Computed values

1. hexagonal Os (osmium) (space group P6_3/mmc, hexagonal), Ru_Os at the (0001) I2 stacking fault: r2SCAN (remark: this method missed its lab check) change in fault energy per 1% of sites, estimated for a dilute random solid solution -2.2 mJ/m²
2. cubic Ag (elemental silver) (space group Fm-3m, cubic), rhenium on a silver site at a coherent twin boundary (CTB) on (111): r2SCAN (remark: this method missed its lab check) change in fault energy per 1% of sites, estimated for a dilute random solid solution 1.9 mJ/m²
3. Au (space group Fm-3m), Hf on Au's site at the coherent twin boundary on (111): r2SCAN (VASP) (remark: this method missed its lab check) change in fault energy per 1% of sites, estimated for a dilute random solid solution 0.9 mJ/m²